When a complex of a substitutional Au impurity and an interstitial Mn atom in Si (charge +1, spin 3/2, about C3v symmetry, nucleus: Au with 4 Si at 2.34 to 2.50 Å and 1 Mn at 2.57 Å, part of the defect, 2.57 Å from the atom with the most spin) is calculated with DFT-HSE06 (remark: transition-metal guests' couplings missed their lab check; may be spin-contaminated; sensitive to the k-mesh; the orbital term is left out, and may be large), the ¹⁹⁷Au Fermi contact term a_iso is 21.1 MHz and the b(¹⁹⁷Au) (A∥ = A_iso + 2b) is 3.41 MHz.